First-principles data

MoH2Cp2 adsorbed on Mo/Si-terminated tetragonal MoSi2(110)
functional: rev-vdW-DF2
longest Mo-H bond length within the adsorbate: 1.86 Å